{"compound": "Ru (0001), bare", "system": "reaction [C4H9S]* + TaCl5 → Cl* + [C4H9S]TaCl4 at a full inhibitor layer of butanethiol (bound by BuSH → C4H9S* + ½ H2; 5.7 per nm²), 1.57 nm² supercell, gas pressure 10 Pa", "method": "transition-state theory on r²SCAN+rVV10", "remark": "not checked against measurements; from a constrained structure, not a true saddle; the top may be a constrained point on the way into the layer; with estimated vibrations", "Arrhenius activation energy of the reaction from the adsorbed state (400 °C) [eV]": 2.10, "log10 of the prefactor of the reaction from the adsorbed state in s⁻¹ (400 °C)": 11.9, "log10 of the rate constant of the reaction from the adsorbed state in s⁻¹ (400 °C)": -3.8, "log10 of the reaction probability per collision (400 °C)": -16.6}
{"compound": "amorphous HfO2 surface bearing 6.7 OH groups per nm²", "system": "reaction O-H* + HfCl4 → O-HfCl3* + HCl at a full inhibitor layer of butyltrihydroxysilane (bound by Si(nBu)(OH)3 + OH* → SiC4H11O3* + H2O; 4.2 per nm²), 1.19 nm² supercell, gas pressure 10 Pa", "method": "transition-state theory on rev-vdW-DF2//r²SCAN+rVV10", "remark": "not checked against measurements; an unconfirmed saddle; one patch of a glass that a learned potential made; other bonds change too; the reference layer relaxed to a lower form; with estimated vibrations", "log10 of the rate constant of the reaction from the adsorbed state in s⁻¹ (250 °C)": 0.1}